DFT results

TaMnPt₂ (space group I4/mmm) by DFT (r2SCAN) -> d(log moment)/d(log volume) 0.97, bulk modulus of elasticity 225 GPa
Ca₅Pt₂Ag (space group I4/mcm) by DFT (r2SCAN) -> shortest Pt–Pt bond length 2.83 Å, nearest-neighbour Ca–Pt distance 2.95 Å, nearest-neighbour Ca–Ag distance 3.33 Å
BaMnSnS4 (space group Fdd2) by r2SCAN+rVV10 -> electron effective mass m_n* (density of states) 3.4 m0, N_C (300 K) 1.6e+20 per cm³, energy difference from the first conduction band to the next with the same spin 0.00 eV, effective mass of holes 11 m0, m_dh* 7.7 m0, 300 K effective density of valence-band states N_V 5.3e+20 per cm³
Li2AgRhCl6 (space group R3) by hybrid DFT (HSE06) -> calculated direct band gap 3.00 eV, calculated E_g (with SOC) 2.92 eV
BaCaAl₄O₈ (space group P3̄1m) by DFT (r2SCAN) -> electron effective mass m* 0.42 m0
Sc₃Sn₇ (space group Cmmm), 119Sn Mössbauer spectroscopy by DFT (r2SCAN) -> site-averaged isomer shift δ_IS (CaSnO₃ or SnO₂ reference) 2.26 mm/s
HfNi₂Zn (space group Fm3̄m) by DFT (r2SCAN) -> ħω_p 5.24 eV, √⟨v_F²⟩ 4.98 ×10⁵ m/s, ρ_0 × λ 9.19 ×10⁻¹⁶ Ω m²
CaZnHf₂N₄ (space group Cmcm) by r2SCAN shifted to the HSE06 gap -> calculated onset energy in excess of the band gap E_g 0.56 eV, direct optical absorption onset E_onset at 10 μm⁻¹ 3.00 eV, α_dir(589 nm) 0.69 per μm, limiting efficiency of a 0.5-micrometre-thick solar cell based on the direct absorption spectrum 14.9 %
Ba₅Co₅O₁₃Cl (space group C2/m) by r2SCAN+U -> per-atom electron population of the occupied Ba(5p) states 5.9, VBM-referenced center of mass of the occupied Ba 5p partial DOS -11.48 eV, per-atom electron population of the occupied Co(3d) states 7.0, VBM-referenced center of mass of the occupied Co 3d partial DOS -3.99 eV, per-atom electron population of the occupied Cl(3p) states 5.8, VBM-referenced center of mass of the occupied Cl 3p partial DOS -3.10 eV
Rh₃Ir (space group Cmmm) by DFT (r2SCAN) -> resistivity–mean free path product along the worst axis 3.84 ×10⁻¹⁶ Ω m²
ScMgAu₂Ga₂ (space group P3̄m1) by DFT (r2SCAN) -> Im ε_inter at ħω = 0.5 eV 27, Im ε_inter at ħω = 0.75 eV 33, Im ε_inter at ħω = 1 eV 24, Im ε_inter at ħω = 1.25 eV 17, Im ε_inter at ħω = 1.5 eV 11, Im ε_inter at ħω = 2 eV 14
BaAg2P2 (space group I4/mmm) by DFT (r2SCAN) -> color coordinate L* 69, CIE a* 2, CIELAB b* 6, CIELAB chroma 7
FeB2 (space group Pmmn) by DFT (r2SCAN) -> N_3d(E_F) of Fe in states/(eV·Fe atom) 0.38, N_2p(E_F) of B in states/(eV·B atom) 0.069
CaIr2As2 (space group P3221) by DFT (r2SCAN) -> splitting of the top two valence bands 0.19 eV
Cu5Sc5O13 (space group P1) by r2SCAN shifted to the HSE06 gap -> long-wavelength refractive index 2.99, high-frequency dielectric constant 8.95, real part of the complex refractive index at 589 nm 2.26, long-wavelength Δn 0.701, birefringence value (Δn) at λ = 589 nm 0.525, direct optical absorption onset E_onset at 1 μm⁻¹ 0.89 eV
Sr₂FeNpO₆ (space group P2₁/c) by r2SCAN+U -> electron effective mass m_n* (density of states) 5.1 m0, N_C (300 K) 2.9e+20 per cm³, energy difference from the first conduction band to the next with the same spin 0.00 eV, separation between the spin-up and spin-down conduction band minima 0.09 eV, effective mass of holes 3.4 m0, m_dh* 4.9 m0